DFT results

r2SCAN ΔSCF on r2SCAN+rVV10 geometries predicts that a Cl atom (bonded to Cl, and to Hf of the surface; accepting an H bond from O) of intact adsorbed Cl2 on hydroxylated monoclinic HfO2(001), with 7.6 bridging OH per nm² (coverage 0.95 per nm²) (remark: not checked against measurements; less sure, as electrons probably drifted into a level that the hole pulls down) has a ΔBE(Cl 2p3/2) vs. Cl bonded to Cl in Cl2(g) of -2.03 eV and a ΔBE_final-state(Cl 2p3/2) relative to Cl bonded to Cl in Cl2(g) of -2.32 eV. r2SCAN+rVV10 gives the band of the antisymmetric N-C stretch of CH3 bonded to N (3 modes per cell) at the reacting site after the step Ge-H* + Hf(NMe2)4 → Ge-Hf(NMe2)3* + HNMe2 on Ge(100)-(2×1), with one H on each dimer atom (1.3 nm² cell) (remark: the product may have lower forms) a lowest harmonic normal-mode frequency within the band of 1177 cm^-1 and a highest harmonic frequency in the band of 1188 cm^-1. harmonic transition-state theory on RPBE//rev-vdW-DF2 gives the surface step chd* → cyclo[CH2CHCHCHCHCH]* + H* on the Mo(110) surface carrying 10.7 preadsorbed O per nm² (1.12 nm² cell, chd: 1,3-cyclohexadiene) (remark: the layer rearranges into a higher form than its reference, and a lower one may exist; the layer has a lower arrangement that the search missed; may be too fast, as any rise to the separated fragments isn't counted) a 200 °C forward rate constant, log10(k/s⁻¹) of 8.9, a 300 °C forward rate constant, log10(k/s⁻¹) of 9.6 and a 400 °C forward rate constant, log10(k/s⁻¹) of 10.0. r2SCAN+rVV10 with HSE06 band edges predicts that a substitutional B impurity at the Te site in rhombohedral Bi2Te3 (#166) (at the 6c lattice site, which has 3 bismuth and 2 tellurium atoms as neighbours (mean distance 3.36 Å)) (remark: unreliable, as a larger cell changes the relaxation energy greatly; this method missed its lab check on levels) has a reorganization energy for electron capture by the q = +4 defect of 0.31 eV and an average phonon energy for electron capture in charge state +4 of 11 meV. rev-vdW-DF2 gives the elementary reaction MoOCl4(ads) + SiI3(ads) → MoOCl3(ads) + SiClI3(ads) on Mo/Si-terminated tetr-MoSi2(110) (remark: this method puts whole depositions too far uphill) a ΔrE for separately adsorbed species of -0.24 eV. HISS gives a near-interface V_O plus N for Al2O3 on As-terminated In0.5Ga0.5As(001) (1.0 Å from the upper As-terminated (001) face of In0.5Ga0.5As, interface 1, into amorphous Al2O3) (remark: one site in one model; includes a wider rearrangement of the stack; not checked against measurements) a passivation reaction energy relative to N2 molecules, with the Fermi level at In0.5Ga0.5As midgap (negative if exothermic) of -1.36 eV and a passivation energy using NH3, liberating 3/2 H2, negative when exothermic, with EF at gap centre of In0.5Ga0.5As of -0.13 eV. HSE predicts that Tc on Ti's site in rutile TiO2 (P42/mnm) (charge -2, spin 3/2, about Cs symmetry, nucleus: Ti with 6 O at 1.87 to 2.02 Å, 3.56 Å from the atom with the most spin) (remark: not checked against measurements; this charge is never the stable one) has a ⁴⁷Ti quadrupolar coupling constant of 23.8 MHz and an EFG asymmetry parameter η of 0.23. rev-vdW-DF2 predicts that the reaction Rh(CH2CHCHCH2)(Cp)* + O* → Rh(cyclo[CCHCHCHCH])(CH2CHCHCH2)* + OH* on Rh(111) precovered with 10.2 O per nm² (1.57 nm² cell) (remark: this method missed its lab check on clean surfaces' barriers; an adsorbate's ring lies on the surface, and has nearly left its metal; the barrier may be too high, as the path starts above the reactants' lowest state) has a reaction barrier referenced to the separately adsorbed reactants of 1.61 eV. r2SCAN+rVV10 with PBEsol's Born charges and ε∞ predicts that a cell of 16 MgO formula units in the NaCl structure with 2 Cd substituting for Mg (one quasi-random cell, stress-free, space group Fmmm, pseudocubic axes a ≤ b ≤ c, single domain at 0 K and fixed strain) (remark: not checked against measurements; r2SCAN+rVV10 misses the rise in permittivity seen in real (Be,Mg)O films) has a large-signal εr (E ∥ c, ±1 MV/cm) of 11.8, an induced polarization along c at 1 MV/cm of 0.96 μC cm⁻² and a c-axis energy storage density (ESD) at 1 MV/cm of 0.48 J/cm³. r²SCAN predicts that AlN:Zn,Ti (16.7 and 16.7 cat%, respectively), layered hexagonal structure with the layers fixed flat (wz (0001) in-plane lattice, ε∥ = -1%, 1 SQS, Al32Zn8Ti8N48) (remark: not checked against measurements) has a lattice constant a of 3.136 Å and a lattice parameter c of 4.594 Å. DD-PBE0 on HSE06 geometries predicts that C on O's site next to Y on Al's site in alpha-Al2O3 (R-3c) (charge 0, spin 1, about C1 symmetry, nucleus: Al with 5 O at 1.85 to 2.03 Å and 1 C at 1.93 Å, 1.93 Å from the atom with the most spin) has an e²qQ/h of ²⁷Al of -12.0 MHz and a net unpaired spin inside the atomic Voronoi polyhedron of 0.010 electrons. HISS gives a regular Hf atom (as a self-trapping site) near the interface of amorphous HfO2 on amorphous InGaZn4O7 (0.6 Å into the amorphous HfO2 from interface 1, at a site bonded to 5 O, Fermi level at the VBM of amorphous InGaZn4O7) (remark: one site in one model; not checked against measurements) a ΔEf for charge 0 relative to the neutral site as built of 0.00 eV. r2SCAN+rVV10 gives the reaction O-Sn(NMe2)3* + H2S → O-Sn(NMe2)2(SH)* + HNMe2 (co-reactant's ligand exchange; following O-H* + Sn(NMe2)4 → O-Sn(NMe2)3* + HNMe2; the grafted Sn is bonded to one O of the surface) on (101) face of α-cristobalite (SiO2) bearing 4.9 single silanols (≡Si–OH) per square nanometre (slab area 1.63 nm² per cell) a zero-point correction to the activation barrier (from an intermediate) of -0.01 eV, a zero-point energy correction to the transition-state energy relative to the separated reactants of 0.18 eV, a zero-point vibrational energy (ZPVE) correction to the adsorption energy prior to reaction of 0.08 eV and a ΔZPE (separated reactants → separated products) of 0.13 eV. r²SCAN gives Mn_Si at the 30° Shockley partial in Si (#227) (Burgers vector 1/6⟨112⟩, line along ⟨110⟩, glide plane (111), core structure: glide set, with its core atoms paired along the line, one defect per 15.4 Å of line) (remark: not checked against measurements) a core-site defect level (0/-1) above bulk Ev of 0.34 eV, a (+1/0) transition level above the bulk valence band maximum for the defect in bulk material of 0.17 eV and a (0/-1) transition level above the bulk valence band maximum for the defect in bulk material of 0.51 eV. rev-vdW-DF2 gives an ordered monolayer of the alcohol C10H5F17O (R-OH → RO* + ½ H2, R = 1H,1H,2H,2H-perfluorodecyl) on bare Co(0001) surface (remark: not checked against measurements; a small difference, which magnifies errors) a ΔE per added molecule (2.72 → 3.17 molecules/nm², ΔE < 0 favorable) of -1.5 eV and a ΔE per added molecule (3.17 → 3.81 molecules/nm², ΔE < 0 favorable) of -1.4 eV. optB86b-vdW on r2SCAN geometries gives Zn migration by the vacancy mechanism in Ti3SiC2 (P63/mmc) (on Si's site, paired with a vacancy of Si) (remark: not checked against measurements) a vacancy–solute binding energy, positive for attraction of -0.03 eV.